Computed values

Formula & Space group & Theory & K0 [GPa] \\
\hline
trigonal ordered W0.125Mo0.875N & #156 & MACE-MPA-0 (machine-learned potential) & 369 \\
rhombohedral C1 Si1 Ta1 Zr1 & #160 & MACE-MPA-0 (machine-learned potential) & 130 \\